CsAuTe (Cmcm); DFT-PBE; net magnetic moment: 0.00 μB/atom
Na2Ti2Sb2O (I4/mmm, #139); DFT (r2SCAN); formation energy: -1.25 eV/atom
Zr2Mn3P (P63/mmc); DFT (r2SCAN); net magnetic moment: 0.00 μB/atom
Gd3Pd4Au2In3 (I4/mmm, #139); DFT (r2SCAN); formation energy: -0.78 eV/atom
ordered CoGe0.25Si0.75 (R3, #146); DFT-PBE; net magnetic moment: 0.00 μB/atom
Ca2Zn2HfN4 (R-3m, #166); hybrid DFT (HSE06); computed band gap: 1.94 eV
TlAgTe2 (I-42d, #122), no spin; r2SCAN+rVV10; shear modulus: 12 GPa; Young's modulus: 32 GPa
NaNi2AlO6 (C2/m, #12); r2SCAN+rVV10; formation energy: -1.70 eV/atom
C2H3NCl4 (P2_1/m, #11); r2SCAN+D4; net magnetic moment: 0.00 μB/atom
CuCdBS3 (Cc, #9); HSEsol; volume: 16.9 Å³/atom
TiRe2Si (Fm-3m); DFT-PBE; volume: 14.2 Å³/atom
Ca2AsCl (R-3m); DFT (r2SCAN); volume: 26.6 Å³/atom
Ba4Fe4O11 (Cmmm); DFT (r2SCAN); volume: 13.2 Å³/atom
NaLiS (F-43m, #216); r2SCANh; volume: 19.5 Å³/atom
Sr2Au6Cd11 (R-3m); DFT (r2SCAN); volume: 21.8 Å³/atom
NaMn2AlO6 (C2/m, #12); r2SCAN+rVV10; density: 4.12 g/cm³; energy above competing phases: 64 meV/atom; cohesive energy: 5.24 eV/atom